Calculations on gaseous SnCp(OH) (name: (cyclopentadienyl)(hydroxo)tin) with binary-encounter-Bethe (BEB) theory on Hartree-Fock orbitals with an ωB97M-V threshold (remark: not checked against measurements) yield a peak total electron-impact ionization cross section of 16.8 Å² and an electron energy at the peak of the ionization cross section of 70 eV.
With r2SCAN meta-GGA, we obtain for the As vacancy at the Ga core of the 90° Shockley partial in GaAs [F-43m] (Burgers vector 1/6⟨112⟩, line along ⟨110⟩, glide plane (111), core structure: glide set, with the double-period reconstruction, one defect per 16.0 Å of line) (remark: this method missed its lab check in Si) a binding energy to the dislocation (positive if they attract, charge 0) of 1.56 eV.
With HSE06 hybrid DFT, we obtain for atomic gold adsorbed on a freestanding monolayer of gray arsenic (remark: not checked against measurements) a binding energy of the free neutral atom to the sheet (positive if bound) of 1.15 eV.
Calculations on F⁻ production by DEA to gas-phase BHFCl with BHCl as the neutral fragment with ωB97M-V//ωB97X-D3(BJ) (remark: not checked against measurements) yield a thermochemical threshold energy at 0 K of 3.94 eV.
With HISS, we obtain for an O vacancy with added 2 H near the interface of Al2O3 on Si(001) (0.2 Å into the amorphous Al2O3 from interface 1, the upper (001) face of Si against Al2O3) (remark: one site in one model; the passivant doesn't stay bonded at the defect; includes a wider rearrangement of the stack; its depth differs with its charge; the same calculation in HSE06 missed its lab check) a transition level above valence band of Si (+2/0) of 0.37 eV.
With transition-state theory on HSE06-D3(BJ)//r2SCAN+rVV10, we obtain for the reaction O-[C4H12NSi]* + Ru(dmpd)2 → O-Ru(dmpd)* + [C4H12NSi]dmpd (Ru(dmpd)2 = bis(2,4-dimethylpentadienyl)ruthenium) at a full inhibitor layer of bis(dimethylamino)dimethylsilane (bound by SiMe2(NMe2)2 + H* → SiC4H12N* + C2H7N; 2.1 per nm²) on amorphous SiO2 surface with an OH density of 4.1 nm⁻² (10 Pa gas pressure, 1.45 nm² cell) (remark: not checked against measurements; a higher saddle may lie on the way; a spectator ligand has slipped on or left its metal; one patch of a glass that a learned potential made; the slab has a lower form; with estimated vibrations) a log10 of the rate constant of the reaction from the adsorbed state in s⁻¹ (250 °C) of -34.4.
With ωB97M-V/SMD//B3LYP-D4, we obtain for the aqueous cleavage of the Si-O bond of SiF3-OB(OH)3⁻ (a cluster model of borosilicate glass) by water (pure water, 3 explicit water molecules added, via the associative pathway) (remark: this method missed its lab check; rough, as its top isn't a saddle) a gas-phase electronic part of the Gibbs energy barrier at 25 °C of 38.5 kJ/mol, a continuum solvation part of the Gibbs energy barrier at 25 °C of 12.5 kJ/mol, a zero-point part of the Gibbs energy barrier at 25 °C of -14.5 kJ/mol, a thermal enthalpy part of the Gibbs energy barrier at 25 °C of 3.6 kJ/mol and an entropic (-TΔS) part of the Gibbs energy barrier at 25 °C of -12.4 kJ/mol.
With DD-r2SCAN, we obtain for interstitial H next to interstitial N in wurtzite AlN [P63mc] (in its lowest form at each charge) (remark: not checked against measurements) a relaxation volume (charge -2, Fermi level at the valence band top) of 13.0 Å³, a relaxation volume (charge -2, Fermi level at the conduction band bottom) of -1.0 Å³, a slope of the formation energy with tensile biaxial strain in the (001) plane (charge -2, Fermi level at the valence band top) of -492 meV/%, a slope of the formation energy with tensile strain under uniaxial stress along [100] (charge -2, Fermi level at the valence band top, minimum over orientations) of -176 meV/% and a slope of the formation energy with tensile strain under uniaxial stress along [100] (charge -2, Fermi level at the valence band top, maximum over orientations) of -175 meV/%.
Calculations on Al0.67Sc0.33N (wurtzite), Ge content 6.25% of cation sites, compensating cation vacancies 2.08% of cation sites (relaxed lattice parameters and positions (zero stress), one Al28Sc16Ge3N48 SQS, no configurational averaging) with HSE06 on r2SCAN+rVV10 geometries (remark: this method missed its lab check) yield a theoretical band gap (counting any defect levels) of 3.79 eV.
With ωB97X-D3(BJ), we obtain for gaseous InCl(OtBu)⁻ (singlet, anion of: (tert-butoxo)chloroindium) a Hirshfeld charge on the In atom of 0.06 e, a Hirshfeld charge on the Cl atom of -0.49 e and a Hirshfeld charge on the tert-butoxo ligand of -0.56 e.
With r2SCAN-D4/SMD//B3LYP-D4 with no outer waters, we obtain for the aqueous equilibrium [WO3(OH)]⁻ + C2H4O2 + H2O ⇌ [WO2(C2H3O2)(OH)2(H2O)]⁻ (ligand, in any protonation state: acetate) (remark: not checked against measurements, and ωB97M-V/SMD's mean absolute error on binding constants is 8.1 log units) a log10 of the equilibrium constant at 25 °C of 0.6.
With r2SCAN meta-GGA, we obtain for interstitial carbon atom at a 30° Shockley partial dislocation in elemental silicon [Fd-3m] (Burgers vector 1/6⟨112⟩, line along ⟨110⟩, glide plane (111), core structure: glide set, with its core atoms paired along the line, one defect per 15.4 Å of line) (remark: this method missed its lab check) a binding energy to the dislocation (positive if they attract, charge 0) of 1.55 eV.
With r2SCAN + Landauer transport, we obtain for the (11-24)[1-100] symmetric tilt grain boundary in hcp Ti (remark: this method missed its lab check; the boundary changed form in its last relaxation) a specific resistance of 7.55 fΩ m², a mean electron reflection probability of 83.2 % and a Landauer conductance per area of 0.1103 ×10¹⁵ S/m².
With r2SCAN+rVV10, we obtain for a surface Hf atom (bonded to 6 O, and to N of the adsorbate; 0.9 Å below the adsorbate-free surface's top heavy atom) beside the adsorbed product of the step O-H* + Hf(NMe2)4 → O-Hf(NMe2)3* + HNMe2 on hydroxylated m-HfO2(001) at a bridging OH coverage of 7.6 nm⁻² (surface coverage 0.95 nm⁻²) (remark: the product may have lower forms) a shortest bond length Hf-O of 2.01 Å, a longest bond length Hf-O of 2.44 Å and a bond length Hf-N (to the adsorbate) of 2.44 Å.
Calculations on an In atom (bonded to 6 O; 2.81 Å from the defect) at an O vacancy holding two H (charge +2; as one H on metal and a hydroxyl; the missing O was bonded to 3 In and 1 Zn; nearest metals In at 2.1 Å, In at 2.1 Å, In at 2.6 Å, Zn at 2.7 Å and Ga at 3.2 Å) in a-InGaZnO4 (cooling rate 3 K/ps) with HSE06 on r2SCAN geometries (remark: such values missed their lab check, which had only other elements; a learned potential made the glass) yield a quadrupole coupling C_Q of ¹¹⁵In of 174 MHz.
With r2SCAN+rVV10//rev-vdW-DF2, we obtain for Si-terminated PtSi(011) slab (axes b < a < c) carrying adsorbed SiHCl3 (remark: the same calculation in rev-vdW-DF2 missed its lab check on binding energies) a harmonic free energy of adsorption at 10 Pa (200 °C) of 0.77 eV, a harmonic free energy of adsorption at 10 Pa (300 °C) of 1.00 eV and a harmonic free energy of adsorption at 10 Pa (400 °C) of 1.23 eV.
Calculations on an O atom (neighbours Ga at 1.84 Å (which has 4 O), Ga at 1.86 Å (4 O), In at 2.13 Å (5 O); 5.37 Å from the defect) at an O vacancy holding one H (charge 0; as H on metal; the missing O was bonded to 3 Ga; nearest metals Ga at 1.7 Å, Ga at 1.8 Å, Ga at 2.2 Å, Ga at 3.4 Å and Ga at 3.5 Å) in amorphous InGaO_x (In/Ga = 1/5) with r2SCAN meta-GGA (remark: a learned potential made the glass; it may ionize in a larger cell; this form is never the stable one in HSE06) yield a net s spin on the atom (in its PAW sphere) of 0.013 electrons and a net p spin on the atom (in its PAW sphere) of 0.044 electrons.
Calculations on an isolated V⁰–Au⁰ atom pair (lowest electronic state found, relative to the separated-atom limit) with scalar-relativistic CCSD(T) (remark: not checked against measurements) yield an interaction energy (0.8 Å apart) of 420.7 eV, an interaction energy (0.9 Å apart) of 252.5 eV, an interaction energy (1 Å apart) of 155.6 eV, an interaction energy (1.1 Å apart) of 97.27 eV, an interaction energy (1.2 Å apart) of 61.33 eV and an interaction energy (1.3 Å apart) of 38.82 eV.
Calculations on the dissociation of adsorbed Ir(CH2CHCH2)(CO)3 into adsorbed Ir(CH2CCH2)(CO)3 and H on Ir(111) with rev-vdW-DF2 (remark: this method missed its lab check; a bond is so stretched that an adsorbate may be little more than its pieces; a ligand is bound by another atom than usual; the barrier may be far too high, as the path may not begin at the reactant's lowest pose; it probably has a faster way to split) yield an activation barrier from the adsorbed reactant of 0.44 eV.
Calculations on an O atom (bonded to 2 In and 2 Zn; 2.99 Å from the defect) at an O vacancy holding one H (charge +1; as H on metal; the missing O was bonded to 1 In, 1 Ga and 1 Zn; nearest metals Ga at 1.8 Å, In at 2.0 Å, Zn at 2.8 Å, In at 3.4 Å and Zn at 3.7 Å) in amorphous In-Ga-Zn oxide (In:Ga:Zn = 5:1:6) with HSE06 on r2SCAN geometries (remark: such values missed their lab check; a learned potential made the glass) yield a quadrupole coupling C_Q of ¹⁷O of -2.98 MHz.
With HSE06 hybrid DFT, we obtain for Si on Ga's site in CuAu-I ordered InGaAs2 [P-4m2] (an ordered alloy, in its lowest form at each charge) (remark: not checked against measurements) a lowest principal value of the elastic dipole (positive if it expands the crystal) (charge +1, Fermi level at the valence band top) of -2.5 eV, a middle principal value of the elastic dipole (positive if it expands the crystal) (charge +1, Fermi level at the valence band top) of -0.4 eV and a highest principal value of the elastic dipole (positive if it expands the crystal) (charge +1, Fermi level at the valence band top) of -0.4 eV.
With harmonic transition-state theory on optB88-vdW//rev-vdW-DF2, we obtain for MoO2Br2* → MoO2Br* + Br* on Mo(110) precovered with 10.7 NH/nm² (supercell area of 1.12 nm²) (remark: the same calculation in rev-vdW-DF2 missed its lab check on clean surfaces' barriers; the layer rearranges into a higher form than its reference, and a lower one may exist; the barrier may be far too high, as the path may not begin at the reactant's lowest pose; the saddle has no imaginary mode on a rigid slab; may be too fast, as any rise to the separated fragments isn't counted) a log10 of the forward rate constant in s⁻¹ (200 °C) of 1.7, a log10 of the forward rate constant in s⁻¹ (300 °C) of 3.5 and a log10 of the forward rate constant in s⁻¹ (400 °C) of 4.7.
With HSE06 hybrid DFT, we obtain for the C_Si–v_N pair in beta-trisilicon tetranitride (charge 0, spin 1/2, on the N site with 3 Si at a mean 1.73 Å, about Cs symmetry, nucleus: Si with 4 N at 1.72 to 1.78 Å, 2.83 Å from the atom with the most spin, mean of 2 alike) (remark: the isotropic part lacks core polarization) a principal ²⁹Si hyperfine value (smallest in size) of -19.7 MHz, a principal ²⁹Si hyperfine value (middle in size) of -20.7 MHz and a principal ²⁹Si hyperfine value (largest in size) of -25.1 MHz.
With r2SCAN+rVV10, we obtain for the reaction Hf-O + H2O → Hf-OH + H-O of one molecule with one Hf-O bond in non-crystalline HfSiO4 (at one 2.24 Å bond picked as typical, with the attacked Hf bonded to 6 O, and the leaving O to 1 Si and 2 Hf at angles of 104° and 127° to the bond, at the transition state) (remark: a learned potential made the glass; other bonds change too; the attacked bond doesn't fully break) an imaginary wavenumber with the rest of the glass held still of 686 cm-1, a distance from the attacked Hf to the leaving O of 2.49 Å, a distance from the attacked Hf to the molecule's O of 2.28 Å, a distance from the molecule's O to the transferred H of 1.34 Å and a distance from the leaving O to the transferred H of 1.10 Å.
With harmonic transition-state theory on RPBE//rev-vdW-DF2, we obtain for the reaction Rh(cod)(Cp)* → Rh(cyclo[CCHCHCHCH])(cod)* + H* on Rh(211) (cod: 1,5-cyclooctadiene) (remark: the reactant is unbound in this method, so this means little) a log10 of the forward rate constant in s⁻¹ (200 °C) of 9.6, a log10 of the forward rate constant in s⁻¹ (300 °C) of 10.3 and a log10 of the forward rate constant in s⁻¹ (400 °C) of 10.8.
Calculations on gaseous Si2Cl6 (name: hexachlorodisilane (HCDS)) with r2SCAN-D4//ωB97X-D3(BJ) (remark: this method's mean absolute error is over its lab check's limit) yield a vertical ionization energy of 10.12 eV.
Calculations on the aqueous cleavage of the Si-Si bond of Si(SiH3)(CH3)(OH)-SiH3 (a cluster model of silicon with carbon) by water (3 additional explicit water molecules, pure water, direct pathway without an adduct) with PBE0-D3(BJ)/SMD//B3LYP-D4 (remark: this method missed its lab check; the change with temperature is unreliable) yield a log10 of the Eyring rate per bond in s⁻¹ (80 °C, in pure water) of -4.2 and a log10 of the Eyring rate per bond in s⁻¹ (160 °C, in pure water) of -2.6.
With HSE06 on r2SCAN+rVV10 geometries, we obtain for rock salt Al0.75Sc0.25N with Mg on 6.25% of the cation sites and compensating vacancies on 2.08% of the N sites (stress-free, one quasi-random Al33Sc12Mg3N47 cell) (remark: the same calculation in r2SCAN+rVV10 missed its lab check) an energy relative to the wurtzite phase of 113.6 meV per formula unit.
Calculations on the reaction Si-O + HBr → Si-Br + H-O of one molecule with one Si-O bond in organosilicate glass (SiCOH) with CH3/Si = 2/3 (Si27C18O45H54 model) (at one 1.63 Å bond picked for a low transition state, with the attacked Si bonded to 3 O and 1 C, and the leaving O to 2 Si at an angle of 140° to the bond, before the molecule comes) with r2SCAN+rVV10 (remark: the glass is a bond-switching model) yield a Bader charge of the attacked Si of 3.15 e and a Bader charge of the leaving O of -1.65 e.
Calculations on anatase TiO2 co-doped with 1 Ca on Ti and 2 F on O sites per 16 formula units (most stable configuration found, fully relaxed cell) with DFT (PBEsol) (remark: the same calculation in r2SCAN+rVV10 missed its lab check; the rutile cell can't hold a distortion that may lower it; these methods wrongly put other TiO2 phases below rutile) yield an energy relative to the rutile phase of -76.2 meV per formula unit.
Calculations on clean C54-TiSi2(001) with PBEsol ΔSCF on r2SCAN+rVV10 geometries (remark: its lab check passed, but had no case like this; the thin slab distorts; the surface is metastable, as it has a lower form) yield a core-level Si 2p3/2 binding energy (interior line, in the bulk, from the Fermi level, calibrated to one measured line) of 99.16 eV.
With DFT (PBEsol), we obtain for (Sc, Sb) co-doped rutile TiO2 with 4 Sc and 4 Sb on Ti sites in 8 formula units (lowest arrangement found, stress-free, space group Cmmm, the ideal rutile cell's axes a ≤ b, single domain at 0 K and fixed strain) (remark: the same calculation in r2SCAN+rVV10 missed its lab check; undoped rutile TiO2 comes out much too soft) a mean static permittivity of 15.0, a static permittivity along a of 14.7, a static permittivity along b of 14.7 and a static permittivity along c of 15.7.